Simulation summary

| Crystal | Space group | Theory | Result |
|---|---|---|---|
| Ga₂Zn₂ScLa | P3̄m1, #164 | r2SCAN | imaginary part of the interband dielectric function at 3 eV 13; imaginary part of the interband dielectric function at 5 eV 10 |
| Sn₂PdBa₂ | C2/m, #12 | r2SCAN | imaginary part of the interband dielectric function at 3 eV 11; imaginary part of the interband dielectric function at 5 eV 5.5 |
| AlAg₂La | P6₃/mmc, #194 | r2SCAN | imaginary part of the interband dielectric function at 0.5 eV 68; imaginary part of the interband dielectric function at 0.75 eV 32; imaginary part of the interband dielectric function at 1 eV 14; imaginary part of the interband dielectric function at 1.25 eV 16; imaginary part of the interband dielectric function at 1.5 eV 18; imaginary part of the interband dielectric function at 2 eV 15 |
| PtY₄PTe₂ | P2/m, #10 | r²SCAN+rVV10 | imaginary part of the interband dielectric function at 0.5 eV 38; imaginary part of the interband dielectric function at 0.75 eV 22; imaginary part of the interband dielectric function at 1 eV 9.1; imaginary part of the interband dielectric function at 1.25 eV 5.6; imaginary part of the interband dielectric function at 1.5 eV 4.2; imaginary part of the interband dielectric function at 2 eV 3.0 |
| Tl₃Pr | Pm3̄m, #221 | r2SCAN | imaginary part of the interband dielectric function at 0.5 eV 94; imaginary part of the interband dielectric function at 0.75 eV 58; imaginary part of the interband dielectric function at 1 eV 40; imaginary part of the interband dielectric function at 1.25 eV 33; imaginary part of the interband dielectric function at 1.5 eV 26; imaginary part of the interband dielectric function at 2 eV 19 |
| HfPd14Zn | P4/mmm | r2SCAN | imaginary part of the interband dielectric function at 0.5 eV 80; imaginary part of the interband dielectric function at 0.75 eV 59; imaginary part of the interband dielectric function at 1 eV 53; imaginary part of the interband dielectric function at 1.25 eV 36; imaginary part of the interband dielectric function at 1.5 eV 28; imaginary part of the interband dielectric function at 2 eV 20 |
| Zn₆Nb₆N | Fd3̄m, #227 | r2SCAN | imaginary part of the interband dielectric function at 0.5 eV 50; imaginary part of the interband dielectric function at 0.75 eV 70; imaginary part of the interband dielectric function at 1 eV 45; imaginary part of the interband dielectric function at 1.25 eV 35; imaginary part of the interband dielectric function at 1.5 eV 30; imaginary part of the interband dielectric function at 2 eV 26 |
| Ga₂Mo | Cmcm, #63 | r2SCAN | imaginary part of the interband dielectric function at 3 eV 18; imaginary part of the interband dielectric function at 5 eV 19 |
| AuCuF₄ | I4/mcm, #140 | r2SCAN | imaginary part of the interband dielectric function at 3 eV 0.39; imaginary part of the interband dielectric function at 5 eV 2.1 |
| SnTa₄GeC₂ | P6̄m2, #187 | r2SCAN | imaginary part of the interband dielectric function at 0.5 eV 38; imaginary part of the interband dielectric function at 0.75 eV 56; imaginary part of the interband dielectric function at 1 eV 43; imaginary part of the interband dielectric function at 1.25 eV 36; imaginary part of the interband dielectric function at 1.5 eV 29; imaginary part of the interband dielectric function at 2 eV 18 |
| Sn₂In₃ | Immm, #71 | r2SCAN | imaginary part of the interband dielectric function at 3 eV 6.3; imaginary part of the interband dielectric function at 5 eV 1.3 |
| Ni₆Mo₂P₃ | Pmmn, #59 | r2SCAN | imaginary part of the interband dielectric function at 3 eV 14; imaginary part of the interband dielectric function at 5 eV 8.6 |
| AlAg₂Sr | R3̄m, #166 | r2SCAN | imaginary part of the interband dielectric function at 0.5 eV 20; imaginary part of the interband dielectric function at 0.75 eV 13; imaginary part of the interband dielectric function at 1 eV 17; imaginary part of the interband dielectric function at 1.25 eV 16; imaginary part of the interband dielectric function at 1.5 eV 8.6; imaginary part of the interband dielectric function at 2 eV 4.2 |
| AuPd₄Sc₅ | P4/mmm, #123 | r2SCAN | imaginary part of the interband dielectric function at 0.5 eV 19; imaginary part of the interband dielectric function at 0.75 eV 11; imaginary part of the interband dielectric function at 1 eV 16; imaginary part of the interband dielectric function at 1.25 eV 8.3; imaginary part of the interband dielectric function at 1.5 eV 6.2; imaginary part of the interband dielectric function at 2 eV 4.4 |
| Ti₁₀Si₃As₃ | P6̄2m, #189 | r2SCAN | imaginary part of the interband dielectric function at 3 eV 11; imaginary part of the interband dielectric function at 5 eV 10 |
| RuCaB₄ | Pbam, #55 | r2SCAN | imaginary part of the interband dielectric function at 0.5 eV 11; imaginary part of the interband dielectric function at 0.75 eV 17; imaginary part of the interband dielectric function at 1 eV 14; imaginary part of the interband dielectric function at 1.25 eV 17; imaginary part of the interband dielectric function at 1.5 eV 22; imaginary part of the interband dielectric function at 2 eV 15 |
| FeRuP | P4/nmm | r2SCAN | imaginary part of the interband dielectric function at 3 eV 15; imaginary part of the interband dielectric function at 5 eV 7.9 |
| NbMgB₄ | P6/mmm, #191 | r2SCAN | imaginary part of the interband dielectric function at 0.5 eV 1.0; imaginary part of the interband dielectric function at 0.75 eV 3.9; imaginary part of the interband dielectric function at 1 eV 12; imaginary part of the interband dielectric function at 1.25 eV 14; imaginary part of the interband dielectric function at 1.5 eV 15; imaginary part of the interband dielectric function at 2 eV 17 |
| Sn₈In₃Sr₃ | Immm, #71 | r2SCAN | imaginary part of the interband dielectric function at 0.5 eV 96; imaginary part of the interband dielectric function at 0.75 eV 74; imaginary part of the interband dielectric function at 1 eV 53; imaginary part of the interband dielectric function at 1.25 eV 40; imaginary part of the interband dielectric function at 1.5 eV 35; imaginary part of the interband dielectric function at 2 eV 24 |
| DyRhIn5 | P4/mmm | r2SCAN | imaginary part of the interband dielectric function at 3 eV 13; imaginary part of the interband dielectric function at 5 eV 6.7 |
| NaSiP | Cmcm, #63 | r2SCAN | imaginary part of the interband dielectric function at 3 eV 3.1; imaginary part of the interband dielectric function at 5 eV 14 |
| ScSb₂ | Pnma, #62 | r2SCAN | imaginary part of the interband dielectric function at 0.5 eV 56; imaginary part of the interband dielectric function at 0.75 eV 30; imaginary part of the interband dielectric function at 1 eV 24; imaginary part of the interband dielectric function at 1.25 eV 25; imaginary part of the interband dielectric function at 1.5 eV 23; imaginary part of the interband dielectric function at 2 eV 27 |
| AlAuLi | P6₃/mmc, #194 | r2SCAN | imaginary part of the interband dielectric function at 3 eV 7.7; imaginary part of the interband dielectric function at 5 eV 3.7 |
| Ga₁₂AgY₃ | P4/mmm, #123 | r2SCAN | imaginary part of the interband dielectric function at 3 eV 15; imaginary part of the interband dielectric function at 5 eV 5.6 |
| Al₆Y₂Ca | P6/mmm, #191 | r2SCAN | imaginary part of the interband dielectric function at 3 eV 15; imaginary part of the interband dielectric function at 5 eV 5.7 |
| Ru2HfGa | P4/mmm | r2SCAN | imaginary part of the interband dielectric function at 3 eV 21; imaginary part of the interband dielectric function at 5 eV 11 |
| Sc₈P₃Se₄ | C2/m, #12 | r2SCAN | imaginary part of the interband dielectric function at 3 eV 7.2; imaginary part of the interband dielectric function at 5 eV 8.0 |
| TaScBiO₆ | P4₂nm, #102 | r2SCAN | imaginary part of the interband dielectric function at 3 eV 1.8; imaginary part of the interband dielectric function at 5 eV 2.6 |
| RhCu | P4/nmm | r2SCAN | imaginary part of the interband dielectric function at 3 eV 14; imaginary part of the interband dielectric function at 5 eV 5.0 |
| ZrMn2Ni9 | P4/mmm | r2SCAN | imaginary part of the interband dielectric function at 0.5 eV 63; imaginary part of the interband dielectric function at 0.75 eV 46; imaginary part of the interband dielectric function at 1 eV 52; imaginary part of the interband dielectric function at 1.25 eV 33; imaginary part of the interband dielectric function at 1.5 eV 26; imaginary part of the interband dielectric function at 2 eV 34 |
| ordered Sr₀.₅Ca₀.₅Sn₂ | F4̄3m, #216 | r2SCAN | imaginary part of the interband dielectric function at 0.5 eV 209; imaginary part of the interband dielectric function at 0.75 eV 51; imaginary part of the interband dielectric function at 1 eV 20; imaginary part of the interband dielectric function at 1.25 eV 12; imaginary part of the interband dielectric function at 1.5 eV 9.3; imaginary part of the interband dielectric function at 2 eV 7.5 |
| AgNiSb₂ | P3̄m1, #164 | r2SCAN | imaginary part of the interband dielectric function at 3 eV 14; imaginary part of the interband dielectric function at 5 eV 6.6 |